DFT results

Formula & Case & Method & Remark & Result \\
\hline
amorphous InGaZnO4 (a-InGaZnO4) & O atom (bonded to 1 In and 2 Ga; 2.38 Å from the defect) at an O vacancy (charge 0; the missing O was bonded to 2 Ga and 1 Zn; nearest metals Ga at 1.1 Å, Zn at 2.1 Å, Ga at 2.8 Å, Ga at 3.0 Å and Ga at 3.2 Å) & LAK on r²SCAN geometries & such values missed their lab check; a learned potential made the glass & ¹⁷O quadrupolar coupling constant C_Q 4.94 MHz \\
low-cristobalite SiO2(101) carrying 4.9 single silanol (≡Si–OH) sites per nm² & etch step (*O)2(*S)SiF + HF(g) + H2O(g) → (*O)2SiF2 + *SH + H2O(g) (HF breaking the Si-S back bond, with H2O as the proton's relay; S in place of one of the site's O neighbours), 1.63 nm² cell & RPBE//r²SCAN+rVV10 & r2SCAN+rVV10 missed its lab check on barriers & activation barrier relative to the adsorbed reactants 1.31 eV; TS energy relative to isolated reactants 0.67 eV; reverse activation energy relative to the adsorbed products 0.11 eV; overall reaction barrier, taken as the greatest climb from any state to a later one on the energy profile including desorption 1.31 eV \\